Computed values

When melt-quenched amorphous HfAlON (26.8 at.% Hf, 9.9 at.% Al, 52.5 at.% O and 10.7 at.% N) is calculated with r2SCAN+rVV10 (remark: a learned potential made the glass; this method failed its lab check; its conductivities tend to be low), the thermal conductivity (Allen-Feldman, 100 K) is 0.384 W/m-K, the thermal conductivity (Allen-Feldman, 150 K) is 0.544 W/m-K, the thermal conductivity (Allen-Feldman, 200 K) is 0.672 W/m-K, the thermal conductivity (Allen-Feldman, 250 K) is 0.769 W/m-K, the thermal conductivity (Allen-Feldman, 400 K) is 0.933 W/m-K and the thermal conductivity (Allen-Feldman, 500 K) is 0.986 W/m-K.